At the PBE0 level, trigonal LiInTe₂ in P3m1, #156 shows a computed largest spacing between adjacent energy levels near the Fermi level of 1.481 eV and a computed E_LUMO − E_HOMO of 1.481 eV. When LiInTe2 (chalcopyrite, I-42d) is measured, the band gap is 1.46 eV.
According to PBE, a neutral Ge vacancy in a sheet of GeS (32-atom cell) (remark: doubtful) has a CBM depth below vacuum of 4.87 eV.
According to PET-OMat-S (machine-learned potential), a gallium-on-silicon substitution (Ga_{Si}) in MnP-type IrSi (1 in every 16 substituted) has an energy of substitution of 0.76 eV.
According to PBE, a neutral Cl vacancy in Na3Cl2I in P-3m1 (24-atom cell) has an average outward displacement of the defect's nearest neighbors of 0.031 angstrom and a maximum host-atom displacement of 0.033 angstrom.
At the PBEsol level, the neutral hydrogen interstitial (Hᵢ) in wakefieldite (YVO₄) (cell size N_atoms = 36) shows a net μ_spin per cell of 0.927 Bohr magnetons and a largest atomic spin magnetic moment of 0.622 Bohr magnetons.
According to GFN1-xTB (tight binding), monoclinic Ga₃AlN₄ in Pm, #6 has an average volume per atom of 12.8 Å3/atom.
At the r2SCAN level, the trigonal SrAl₂Si₂ (112̄0) surface in P3̄m1, #164 (6.3 Å thick layer) shows a CBM depth below vacuum of 3.80 eV.
According to r2SCAN, the orthorhombic perovskite SrZrO₃ (001) surface in Pnma, #62 (11.5 Å thick layer) has an ionization energy of 6.01 eV.